Computed values

* Ge at the Σ5 (310)[001] symmetric tilt grain boundary in fcc Cu, one solute atom per 0.81 nm²: RPBE (remark: the same calculation in r2SCAN missed its lab check) lowest segregation energy, referenced to a substitutional site in bulk Cu (negative values favour segregation) -0.33 eV